[HSE06] Mg3Cd2HgTe6 (Cm): minimum first-shell coordination distance d_min of Te = 2.794 angstrom, maximum distance from Te to its first-shell neighbors = 2.850 angstrom
[r2SCAN+D3(BJ)] ordered BiSbSe₀.₅Te₂.₅ (Cm): minimum first-shell coordination distance d_min of Te = 2.993 angstrom, maximum distance from Te to its first-shell neighbors = 3.231 angstrom
[r²SCAN] InSbTe2 (C2/m): minimum first-shell coordination distance d_min of Te = 2.847 angstrom, maximum distance from Te to its first-shell neighbors = 3.629 angstrom
[r²SCAN] Zn5SeTe4 (Cm): minimum first-shell coordination distance d_min of Te = 2.632 angstrom, maximum distance from Te to its first-shell neighbors = 2.659 angstrom